Simulation summary

With r2SCAN, we obtain for PtLaSi (P63/mmc, no. 194) a cell volume per atom of 22.4 Å^3/atom. With r2SCAN, we obtain for NiFeV2P2 (Pmc21, no. 26) a crystal density of 6.71 g/cc, an E_compound − E_competing phases of -5 meV per atom, a cohesive energy Ec of 5.01 eV per atom and a density of states at the Fermi level of 0.08 per eV per atom. With r2SCAN, we obtain for BeMgH4 (Ama2, no. 40) a crystal density of 1.04 g/cc, an E_compound − E_competing phases of 38 meV per atom and a cohesive energy Ec of 2.62 eV per atom. With r2SCAN, we obtain for TiF4 (I4122) a formation energy per atom of -3.51 eV per atom. Experiment gives TiF4 (amorphous) a formation enthalpy of -1649.3 kJ/mol (298 K). With HSE06, we obtain for CaAgI3 (P-3m1) a theoretical E_gap of 3.24 eV. Calculations on SnHfSeS2 (Pnma, no. 62) (gap: HSE06, wavelength: 589, thickness: 500) with r2SCAN+rVV10 with independent particles and HSE06's gap, where absorption reaches 1 per μm yield an optical absorption edge taken at α = 1 μm⁻¹ of 2.04 eV. Calculations on LaPCl (C2/m, no. 12) with r2SCAN+rVV10 yield a theoretical smallest direct band-gap energy Eg,dir of 0.95 eV. Calculations on PbFeU6O16 (Imm2) with r2SCAN+U+rVV10 (remark: the magnetic order is undecided) yield a largest atomic magnetic moment of 3.52 Bohr magnetons, a saturation magnetization of 0.45 T, a spin polarization ratio at the Fermi energy (absolute value) of 100 % and a magnetic energy difference ΔE = E_other − EFM (lowest-energy other order) of 0.0 meV per magnetic atom. Calculations on plutonium dodecaboride (Fm-3m, no. 225) with r2SCAN yield a crystal density of 5.95 g/cc, an E_compound − E_competing phases of -2 meV per atom, a cohesive energy Ec of 6.24 eV per atom and a density of states at the Fermi level of 0.15 per eV per atom. In the lab, it shows a density of 5.842 g/cm³ (fcc). Calculations on AuAgBa2Sb2 (P-6m2, no. 187) with PBE yield a cell volume per atom of 32.0 Å^3/atom. Calculations on Y6Ni2Pb (Immm) with r2SCAN (remark: the magnetic order is undecided) yield a net magnetic moment μ of 0.06 μ_B/atom. With PBE, we obtain for TcSr3O6 (P21/c, no. 14) a cell volume per atom of 14.9 Å^3/atom. Calculations on beryllium diboride (Cmcm, no. 63) with PBE yield a bulk modulus of 174 GPa. Experimentally, BeB2 (P6/mmm) has a bulk modulus of 163 GPa (ceramic, contains a small amount of Be2B, sample density 2.25 g/cm3). With r2SCAN+D4, we obtain for H2SiO (I-4) a formation energy per atom of -1.08 eV per atom. With r2SCAN, we obtain for ScPt2In (P63/mmc) a formation energy per atom of -0.99 eV per atom. With r2SCAN, we obtain for U2La2RaO10 (R-3m, no. 166) a formation energy per atom of -3.51 eV per atom. Calculations on NiThP (Immm, no. 71) with r2SCAN yield a crystal density of 9.61 g/cc, a cohesive energy Ec of 5.77 eV per atom and a density of states at the Fermi level of 0.532 per eV per atom. Calculations on MnGe3O7 (R-3, no. 148) with r2SCAN+U+rVV10 yield a theoretical smallest direct band-gap energy Eg,dir of 3.09 eV. Calculations on RhFe4P (P-3m1, no. 164) with r2SCAN yield a largest atomic magnetic moment of 2.96 Bohr magnetons, a saturation magnetization of 1.81 T, a spin polarization ratio at the Fermi energy (absolute value) of 13 % and a magnetic energy difference ΔE = E_other − EFM (lowest-energy other order) of 96 meV per magnetic atom. Calculations on Be4MgSiP2 (R-3m, no. 166) with r2SCAN yield a cell volume per atom of 13.6 Å^3/atom. With r2SCAN, we obtain for Ba5Sb3As (P63/mcm, no. 193) a formation energy per atom of -1.20 eV per atom. Calculations on Cs2KP7 (Cm) with r2SCAN+rVV10 yield a cell volume per atom of 32.7 Å^3/atom. Calculations on ZrAgNa2O4 (C2/m, no. 12) with r2SCAN (remark: the magnetic order is undecided) yield a largest atomic magnetic moment of 0.43 Bohr magnetons, a saturation magnetization of 0.12 T and a magnetic energy difference ΔE = E_other − EFM (lowest-energy other order) of 0.0 meV per magnetic atom. Calculations on LiScTiO4 (P1) with r2SCANh yield a formation energy per atom of -3.29 eV per atom.